optB88-vdW on rev-vdW-DF2 geometries predicts that an ordered monolayer of the alkyne C20H38 (C-H* + R-C≡CH → C-CH=CHR*, R = octadecyl) on H-terminated diamond(111), with one H on each top C atom (4.56 molecules per nm², 1 per cell) (remark: this kind of calculation missed its lab check; such changes were mostly too negative) has a surface-dipole contribution to the work function change on coating (vacuum-level step, no band bending) of -0.48 eV.
rev-vdW-DF2 predicts that outward Cl diffusion at the C49-TiSi2(021) surface with Si termination (axes a < c < b, 1.2 Cl atoms/nm², from its most stable site up to 2.37 Å deep to that on the surface) (remark: not checked against measurements; the real surface would probably be partly covered by its own adatoms; metastable, as a structure with a displaced host atom lies over 1 eV lower; the saddle leads to a state with a displaced host atom; not the effective barrier, as the route passes a lower minimum that would trap the atom) has an E_TS − E_IS without zero-point energy of 0.01 eV.